MnCo3 (P-6m2), (11-20) surface, 4.9 Å film by PET-OMat-S (machine-learned potential) -> surface energy 2.51 J/m2